DFT results

## α-PbO2-type TiO2 with 2 Sb for Ti and 2 N for O in 8 formula units, lowest arrangement found, stress-free, space group Pc
r²SCAN+rVV10 results
remark: not checked against measurements; the α-PbO2-type cell's phonons weren't tested
mean Sb–X distance (X = bonded atom): 2.014 Å
effective CN of Sb atoms: 6
mean Ti–X distance (X = bonded atom): 1.951 Å
effective CN of Ti atoms: 5.5